DFT results

formula	space group	case	functional	remark	magnetization M [μB/atom]
Ba2FePbF6	P4/mmm	on the lattice of Ba2FePbO6	HSE06	-	0.24
cubic CoCr3	Pm-3n	-1.6% uniaxial deformation along [001]	PBEsol	-	0.32
monoclinic Fe2NiPd8	C2/m	-	r2SCAN	-	0.91
trigonal CGd2N2O2	P-3m1	-	OFR2	-	2.00
rhombohedral CuINi2O6	R3	-	vdW-DF2	doubtful: the cells may be in different spin or electronic states, so their differences needn't come from the stated change	0.20
ZrVSe4	P2/m	-	SCAN	-	0.19
FePt2Ga	I4/mmm	-	r2SCAN	-	0.87
tetragonal CaCuFeGe2	I-4m2	under biaxial strain of +1.2% in the (001) plane	optB88-vdW	not the ground state	0.40
rhombohedral F6MoRa	R-3m	under biaxial strain of -1% in the (11-20) plane	HSE06	-	0.25
cubic ordered PuSe0.25S0.75	Pm-3m	-	PBEsol+SOC	-	2.46
orthorhombic Ca3O8SrV2	Amm2	-	PBEsol	-	0.11
orthorhombic Co2Fe3Ni2	Imm2	-	PBEsol	-	1.73